Simulation summary

formula & symmetry & system & functional & remark & result \\
\hline
NaAgAl2Se4 & I-4 & - & GGA-PBEsol & - & density ρ 4.138 g cm⁻³; average nearest-neighbor distance ⟨d$_{NN}$⟩ 2.475 angstrom; lattice parameter a 6.183 angstrom; c 10.51 angstrom; average distance from Ag to its 4 nearest neighbors 2.662 angstrom; average distance from Na to its 4 nearest neighbors 2.785 angstrom \\
CaZrGe$_{2}$O$_{7}$ & C2 & - & GGA-PBEsol & doubtful & direction-averaged hole mass m$_{h}$ (harmonic mean) 2.122 mₑ \\
FeCo$_{4}$Ni & P3m1 & (11-20) surface plane, d$_{slab}$ = 3.7 Å & HSE & doubtful: the run may have ended in a false, metastable or unconverged electronic or spin state & maximum spin magnetic moment on a single atom 3.328 μ_B \\
Mg$_{3}$Nb$_{6}$O$_{11}$ & P-3m1 & Cr replacing Mg (6-fold site), substituted fraction x = 1/6 & GGA-PBEsol & - & maximum spin magnetic moment on a single atom 2.251 μ_B \\
LaPt$_{3}$Al$_{2}$ & Cmcm & neutral La self-interstitial, 24-atom supercell, referenced to the pure elements & r²SCAN & - & E$_{form}$ 2.14 eV \\
BaInGa2Ge & C2 & - & MACE-MPA-0 (machine-learned potential) & doubtful: it relaxed to a cell whose proportions differ from the given one's by over 8%; without LO-TO splitting & highest-frequency Γ mode without LO–TO splitting 174 1/cm \\
Zn3Ta2O8 & C2/c & Ga substituting for Zn (site 2 of 2), 1 in 6 & r²SCAN & - & substitutional energy 1.38 eV \\
BiGaO3 & Pnma & (100) surface, 8.4 Å film & SevenNet-0 (machine-learned potential) & - & surface energy σ 0.59 J m-2 \\
Hf$_{4}$C$_{3}$N & - & thin (110)-oriented layer, thickness ≈ 11 Å, indexed as {100} in the underlying cubic cell, Ge substituted for the outermost C & EV93 & - & workfunction 3.83 eV \\
SrSbO3 & R3 & - & DFT-LDA & - & conduction-band effective mass 1.14 mₑ \\
ordered ZrIn$_{0.5}$Al$_{0.5}$ & Pmmm & - & SG4 & - & minimum optical phonon frequency ω$_{min}$ at the Γ point (imaginary modes negative) 102.5 1/cm \\
Au$_{8}$Ag$_{2}$InGa & C2/m & - & HSE & - & enthalpy of formation -0.09 eV per atom \\